Calculated properties

When cubic double perovskite Sr₂MnTeO₆ is calculated with HSE12s (remark: not the ground state), the largest spin moment on one atom is 4.424 μB, the Poisson's ratio (Hill average) is 0.269, the longitudinal speed of sound in a polycrystal is 6.457 km/s, the transverse speed of sound in a polycrystal is 3.628 km/s and the elastic Debye temperature is 513.2 K.
We ran r²SCAN on Ba₄Ag₃AuAs₂P₂ (Imm2, orthorhombic) and found that its formation energy is -0.95 eV per atom.
When PbTi4O9 (C2) (on the lattice of PbGe4O9) is calculated with HSE, the calculated smallest direct gap is 4.288 eV.
We ran TASK on Ba2SF2 (P-3m1) and found that its mean electron effective mass is 0.75 electron masses.
We ran GGA-PBEsol on TaCu₂Zn₃ (P4/mmm, tetragonal) and found that its lowest optical phonon at the zone centre (negative if imaginary) is 92.69 cm⁻¹, its resistivity from phonons at 300 K (in the basal plane) is 9.962 μΩ cm, its resistivity from phonons at 300 K (along c) is 18.52 μΩ cm, its electron-phonon coupling constant λ is 0.399 and its electrons' mean free path at 300 K is 9.033 nm.
When In5PAs2Sb2 (C2/m) is calculated with GGA-PBEsol, the density of states within about 0.2 eV of the Fermi level is 0.495 states/eV per atom.
We ran PBEsol+DMFT on half-Heusler TiPtGe and found that its largest lasting moment of a d shell in the paramagnet is 0.055 μB and its largest instantaneous moment of a d shell is 1.573 μB.
We ran PET-MAD-S 1.6 (machine-learned potential) on Zn₄Si (Im-3m, cubic) and found that its lowest optical phonon at the zone centre (negative if imaginary) is -49.46 cm⁻¹.
When inverse spinel Mg2SnO4 (Imma) is calculated with HSE, the calculated band gap is 4.48 eV.
When Be₂Mg₂STe₃ (P-4m2, tetragonal) is calculated with GGA-PBEsol, the volume is 24.8 Å³ per atom.
We ran GGA-PBEsol on FeRu₃Ga₁₂ (Amm2, orthorhombic) (remark: doubtful: the gap is so narrow that the bands may be inverted) and found that its mean electron effective mass is 0.76 electron masses.
When CaGeO₃ perovskite (Pnma, orthorhombic) (-1.5% biaxial strain in the (100) plane) is calculated with rigid-ion Morse (force field), the energy relative to the unstrained cell is 6.712 meV/atom and the mean in-plane stress, positive in tension is -6.945 GPa.
We ran AM05 on Sc₃SbSe₂ (Immm, orthorhombic) (at 0.5 GPa) and found that its volume is 21.2 Å³ per atom.
We ran GGA-PBEsol on Ga₃AlP₃Sb (R3m, rhombohedral) and found that its lowest optical phonon at the zone centre (negative if imaginary) is 44.84 cm⁻¹.
When Fe₂IrAu (C2/m, monoclinic) is calculated with GGA-PBEsol, the net magnetic moment is 1.57 μB per atom.
When Al₂In₂P₃Sb (Pmm2, orthorhombic) is calculated with DFT-LDA, the bulk modulus is 71 GPa.
We ran GGA-PBEsol on Ta₂TiSi₂C₅ (P3m1, trigonal) (-3% biaxial strain in the (11-20) plane) and found that its density of states within about 0.2 eV of the Fermi level is 0.277 states/eV per atom, its energy relative to the unstrained cell is 25.45 meV/atom and its mean in-plane stress, positive in tension is -10.57 GPa.
When SrCu₅ (F-43m, cubic) is calculated with HSE, the density of states within about 0.2 eV of the Fermi level is 0.473 states/eV per atom.
When OsGa (Pm-3m, cubic) is calculated with GGA-PBEsol, the volume is 13.7 Å³ per atom.
We ran optPBE-vdW on MgCd3SeTe3 (Pmm2) and found that its volume is 34.2 Å³ per atom.
We ran PET-OMat-S (machine-learned potential) on LaGaSiN (P4/nmm, tetragonal) and found that its volume is 18.1 Å³ per atom.
When BaCuZnIn (R3m, rhombohedral) is calculated with HSE, the volume is 26.9 Å³ per atom.
When K₂TaNbO₆ (R3m, rhombohedral) is calculated with r²SCAN, the volume is 12.9 Å³ per atom.
We ran WC on RbLiZnF₆ (P312, trigonal) (on the lattice of RbLiHgF6) (remark: doubtful: a missing or small moment may come from starting with too little spin, or none) and found that its lowest optical phonon at the zone centre (negative if imaginary) is 52.52 cm⁻¹.
We ran r²SCAN+rVV10 on ordered ZnSe₀.₃₇₅Te₀.₆₂₅ (P3m1, trigonal) and found that its calculated band gap is 0.99 eV.
We ran PET-OMAD-S (machine-learned potential) on AgAlO2 (P63/mmc) (+1% biaxial strain in the (0001) plane) and found that its mean lattice thermal conductivity at 300 K is 34.03 W/(m K), its lattice thermal conductivity across the c axis at 300 K is 36.07 W/(m K), its lattice thermal conductivity along the c axis at 300 K is 29.97 W/(m K) and its mean lattice thermal conductivity at 300 K with a single isotope of each element is 34.41 W/(m K).
When Ba₂AuInO₄ (P4/mmm, tetragonal) is calculated with rMGGAC, the mean electron effective mass is 0.77 electron masses.
We ran GGA-PBEsol on MgGeF6 (Fm-3m) (remark: doubtful) and found that its hole mass (harmonic mean over directions) is 2.768 m_e.
When Cs₂OsO₂F₄ (C2/m, monoclinic) is calculated with SevenNet-l3i5 (machine-learned potential), the volume is 20.1 Å³ per atom.
When B19 TiAu (Pmma) (+0.5% biaxial strain in the (001) plane) is calculated with r²SCAN+rVV10 (remark: doubtful: the average over energy may be far from the value at the Fermi level itself, and can even change the other way), the density of states within about 0.2 eV of the Fermi level is 0.740 states/eV per atom.
We ran MACE-MPA-0 (machine-learned potential) on Cd3Mg3S4Se2 (P3m1) and found that its bulk modulus is 48 GPa.
When AuRhTe₂ (R-3m, rhombohedral) is calculated with GGA-PBEsol, the elastic constant C13 is 67.89 GPa, the elastic constant C33 is 236.3 GPa, the elastic constant C44 is 8.09 GPa, the Drude plasma energy (mean over directions) is 1.834 eV, the Drude plasma energy (in the basal plane) is 1.701 eV and the Drude plasma energy (along c) is 2.074 eV.